DFT results

| formula | case | theory | remark | core-level Pt 4f7/2 binding energy (from the Fermi level, calibrated to one measured line) [eV] | core-level Pt 4f7/2 binding-energy shift (relative to the substrate's own line) [eV] |
|---|---|---|---|---|---|
| adsorbate-free Pt(111) | surface Pt atom (bonded to 9 Pt, and to C of the adsorbate; 0.2 Å above the adsorbate-free surface's top heavy atom) beside the adsorbed product of the step ZnEt2 → ZnEt* + Et*, surface concentration Γ = 0.94 nm⁻² | RPBE ΔSCF on r2SCAN+rVV10 geometries | its lab check passed, but had no case like this; the program warned about the relaxation's electronic state; the product may have lower forms | 71.43 | 0.36 |